Crystal  Space group  Case  Functional  Net magnetic moment [μB per atom]
rhombohedral CoCu  R-3m  (11-20)-oriented surface, 8.6 Å film  PBEsol  0.81